Calculated properties

When the reaction [C4H10O3Si]H* + HfCl4 → [C4H10O3Si]HfCl3* + HCl at a full inhibitor layer of butyltrihydroxysilane (bound by Si(nBu)(OH)3 + OH* → SiC4H11O3* + H2O; 4.2 per nm²) on a-HfO2 (6.7 OH/nm²) (1.19 nm² cell, gas at 10 Pa) is calculated with transition-state theory on r2SCAN+rVV10 (remark: not checked against measurements; from a constrained structure, not a true saddle; one patch of a glass that a learned potential made; the products lie above the transition state; the reference layer relaxed to a lower form; the separated products may be too high; with estimated vibrations), the log10 of the site-normalized net reaction rate in s⁻¹ at 150 °C, with competing channels neglected is -2.3, the log10 of the site-normalized net reaction rate in s⁻¹ at 250 °C, with competing channels neglected is -1.8 and the log10 of the site-normalized net reaction rate in s⁻¹ at 350 °C, with competing channels neglected is -1.6.
When the reaction [C6H5O3P]H* + MoCl5 → [C6H5O3P]MoCl4* + HCl at a full inhibitor layer of phenylphosphonic acid (bound by PhPO3H2 + OH* → PC6H6O3* + H2O; 3.6 per nm²), less one molecule per cell, on a-Al2O3 (7.2 OH/nm²) (1.11 nm² cell, gas at 10 Pa) is calculated with transition-state theory on r2SCAN+rVV10 (remark: not checked against measurements; an unconfirmed saddle; one patch of a glass that a learned potential made; the reference layer relaxed to a lower form; the slab has a lower form; with estimated vibrations), the log10 of the site-normalized net reaction rate in s⁻¹ at 250 °C, with competing channels neglected is -11.0, the log10 of the site-normalized net reaction rate in s⁻¹ at 400 °C, with competing channels neglected is -9.1 and the log10 of the site-normalized net reaction rate in s⁻¹ at 550 °C, with competing channels neglected is -7.8.
When the reaction [C5H8N]* + Hf(NMe2)4 → NMe2* + [C5H8N]Hf(NMe2)3* (Hf(NMe2)4 = tetrakis(dimethylamido)hafnium) at a full inhibitor layer of pentanenitrile (bound by BuCN → C5H8N* + ½ H2; 2.5 per nm²) on Ru(0001) (clean surface) (1.57 nm² cell, gas at 10 Pa) is calculated with transition-state theory on optB88-vdW//r2SCAN+rVV10 (remark: not checked against measurements; a structure isn't fully relaxed; from a constrained structure, not a true saddle; the final products' energy is unknown; with estimated vibrations), the log10 of the site-normalized net reaction rate in s⁻¹ at 150 °C, with competing channels neglected is -20.0, the log10 of the site-normalized net reaction rate in s⁻¹ at 250 °C, with competing channels neglected is -17.5 and the log10 of the site-normalized net reaction rate in s⁻¹ at 350 °C, with competing channels neglected is -15.7.
We ran transition-state theory on rev-vdW-DF2//r2SCAN+rVV10 on the reaction [C7H5O2]* + Hf(NMe2)4 → NMe2* + [C7H5O2]Hf(NMe2)3* (Hf(NMe2)4 = tetrakis(dimethylamido)hafnium) at a full inhibitor layer of benzoic acid (bound by PhCOOH → C7H5O2* + ½ H2; 2.0 per nm²) on W(110) (clean surface) (1.48 nm² cell, gas at 10 Pa) (remark: not checked against measurements; with estimated vibrations) and found that its log10 of the site-normalized net reaction rate in s⁻¹ at 150 °C, with competing channels neglected is -27.8, its log10 of the site-normalized net reaction rate in s⁻¹ at 250 °C, with competing channels neglected is -23.8 and its log10 of the site-normalized net reaction rate in s⁻¹ at 350 °C, with competing channels neglected is -21.0.
We ran transition-state theory on rev-vdW-DF2//r2SCAN+rVV10 on the reaction MoO2(acac)* + H2 → MoHO(OH)(acac)* on hydroxylated monoclinic ZrO2(-111), with 4.5 bridging OH per nm², carrying the product of O-H* + MoO2(acac)2 → O-MoO2(acac)* + Hacac (1.33 nm² cell, gas at 10 Pa) (remark: not checked against measurements; the product can fall back, so it assumes a further step that takes 1 s; with estimated vibrations) and found that its log10 of the site-normalized net reaction rate in s⁻¹ at 150 °C, with competing channels neglected is -18.3, its log10 of the site-normalized net reaction rate in s⁻¹ at 250 °C, with competing channels neglected is -17.0, its log10 of the site-normalized net reaction rate in s⁻¹ at 350 °C, with competing channels neglected is -16.1 and its log10 of the site-normalized net reaction rate in s⁻¹ at 450 °C, with competing channels neglected is -15.4.
We ran transition-state theory on optB88-vdW//r2SCAN+rVV10 on the reaction [C6H5O3P]H* + HfCl4 → [C6H5O3P]HfCl3* + HCl at a full inhibitor layer of phenylphosphonic acid (bound by PhPO3H2 + OH* → PC6H6O3* + H2O; 3.4 per nm²), less one molecule per cell, on a-SiO2 (4.1 OH/nm²) (1.45 nm² cell, gas at 10 Pa) (remark: not checked against measurements; from a constrained structure, not a true saddle; one patch of a glass that a learned potential made; the constraint may raise the top; the products lie above the transition state; the slab has a lower form; with estimated vibrations) and found that its log10 of the site-normalized net reaction rate in s⁻¹ at 150 °C, with competing channels neglected is 4.2, its log10 of the site-normalized net reaction rate in s⁻¹ at 250 °C, with competing channels neglected is 4.1 and its log10 of the site-normalized net reaction rate in s⁻¹ at 350 °C, with competing channels neglected is 4.1.
When the reaction F* + MoOCl4 → Cl* + MoOFCl3 on TiN(111), with a full layer of F in the places of the next N (0.93 nm² cell, gas at 10 Pa) is calculated with transition-state theory on optB88-vdW//r2SCAN+rVV10 (remark: r2SCAN+rVV10 missed its lab check on sticking probabilities; a lower path may exist; a structure isn't fully relaxed; an upper limit; includes a rearrangement of the surface; its electronic state is in doubt; other bonds change too; the path was followed in a higher electronic state; the product isn't quite the equation's; the saddle may be that of another motion; with estimated vibrations), the log10 of the site-normalized net reaction rate in s⁻¹ at 150 °C, with competing channels neglected is 3.9, the log10 of the site-normalized net reaction rate in s⁻¹ at 250 °C, with competing channels neglected is 3.0, the log10 of the site-normalized net reaction rate in s⁻¹ at 350 °C, with competing channels neglected is 2.4 and the log10 of the site-normalized net reaction rate in s⁻¹ at 450 °C, with competing channels neglected is 1.9.
When the reaction O-H* + HfCl4 → O-HfCl3* + HCl at a full inhibitor layer of trimethoxy(propyl)silane (bound by Si(nPr)(OMe)3 + H* → SiC5H13O2* + CH4O; 2.0 per nm²) on amorphous WO3 with an OH density of 4.1 nm⁻², as a model of native W oxide (1.46 nm² cell, gas at 10 Pa) is calculated with transition-state theory on optB88-vdW//r2SCAN+rVV10 (remark: not checked against measurements; a higher saddle may lie on the way; an unconfirmed saddle; one patch of a glass that a learned potential made; with estimated vibrations), the log10 of the site-normalized net reaction rate in s⁻¹ at 150 °C, with competing channels neglected is -5.1, the log10 of the site-normalized net reaction rate in s⁻¹ at 250 °C, with competing channels neglected is -4.2 and the log10 of the site-normalized net reaction rate in s⁻¹ at 350 °C, with competing channels neglected is -3.6.
We ran transition-state theory on ωB97M-V//r2SCAN+rVV10 on the reaction N-H* + Ru(tmm)(CO)3 → N-Ru(CO)3(tmm·H)* (Ru(tmm)(CO)3 = tricarbonyl(trimethylenemethane)ruthenium) at a full inhibitor layer of pinacolborane (bound by HBpin + H* → BC6H12O2* + H2; 1.7 per nm²) on amorphous Si3N4 film surface with NH2 and NH site densities of 4.3 and 4.3 nm⁻², respectively (1.16 nm² cell, gas at 10 Pa) (remark: not checked against measurements; its edge-sharing tetrahedra may be unusually reactive; one patch of a glass that a learned potential made; the product can fall back, so it assumes a further step that takes 1 s; the slab has a lower form; with estimated vibrations) and found that its log10 of the site-normalized net reaction rate in s⁻¹ at 150 °C, with competing channels neglected is -15.3, its log10 of the site-normalized net reaction rate in s⁻¹ at 250 °C, with competing channels neglected is -14.9 and its log10 of the site-normalized net reaction rate in s⁻¹ at 350 °C, with competing channels neglected is -14.7.
When the reaction [C4H9S]* + Hf(NMe2)4 → NMe2* + [C4H9S]Hf(NMe2)3* (Hf(NMe2)4 = tetrakis(dimethylamido)hafnium) at a full inhibitor layer of butanethiol (bound by BuSH → C4H9S* + ½ H2; 5.9 per nm²) on bare Cu(100) (1.01 nm² cell, gas at 10 Pa) is calculated with transition-state theory on rev-vdW-DF2//r2SCAN+rVV10 (remark: not checked against measurements; a higher saddle may lie on the way; a product has no bond to the surface, and might desorb; a surface atom is drawn up, over an unknown barrier; an inhibitor lifts off the surface, over an unknown barrier; from a constrained structure, not a true saddle; includes a rearrangement of the surface; the product can fall back, so it assumes a further step that takes 1 s; the separated products may be too high; the top may be a constrained point on the way into the layer; with estimated vibrations), the log10 of the site-normalized net reaction rate in s⁻¹ at 150 °C, with competing channels neglected is -35.6, the log10 of the site-normalized net reaction rate in s⁻¹ at 250 °C, with competing channels neglected is -32.3 and the log10 of the site-normalized net reaction rate in s⁻¹ at 350 °C, with competing channels neglected is -30.1.
We ran transition-state theory on rev-vdW-DF2//r2SCAN+rVV10 on the reaction N-H* + Hf(MeCp)2Me(OMe) → N-Hf(MeCp)2Me* + MeOH (Hf(MeCp)2Me(OMe) = methoxo(methyl)bis(methylcyclopentadienyl)hafnium) on Si(100)-(2×1), with one NH2 and one H on each dimer, and every NH2 on the same side of the row (1.18 nm² cell, gas at 10 Pa) (remark: this method missed its lab check on sticking probabilities; a lower path may exist; crowded by its periodic images; with estimated vibrations) and found that its log10 of the site-normalized net reaction rate in s⁻¹ at 150 °C, with competing channels neglected is -8.8, its log10 of the site-normalized net reaction rate in s⁻¹ at 250 °C, with competing channels neglected is -7.9, its log10 of the site-normalized net reaction rate in s⁻¹ at 350 °C, with competing channels neglected is -7.3 and its log10 of the site-normalized net reaction rate in s⁻¹ at 450 °C, with competing channels neglected is -6.8.
We ran transition-state theory on HSE06-D3(BJ)//r2SCAN+rVV10 on the reaction [C4H9S]* + MoO2Cl2 → Cl* + [C4H9S]MoO2Cl at a full inhibitor layer of butanethiol (bound by BuSH + OH* → C4H9S* + H2O; 5.5 per nm²), less one molecule per cell, on wurtzite-phase ZnO(0001) hydroxylated to a coverage of 5.6 bridge-bonded OH per nm² (1.44 nm² cell, gas at 10 Pa) (remark: not checked against measurements; from a constrained structure, not a true saddle; in the adsorbed product the ligand only bridges to the surface; other bonds change too; the polar slab has an unscreened field; the separated products may be too high; the top may be a constrained point on the way into the layer; with estimated vibrations) and found that its log10 of the site-normalized net reaction rate in s⁻¹ at 250 °C, with competing channels neglected is -4.3, its log10 of the site-normalized net reaction rate in s⁻¹ at 400 °C, with competing channels neglected is -3.7 and its log10 of the site-normalized net reaction rate in s⁻¹ at 550 °C, with competing channels neglected is -3.3.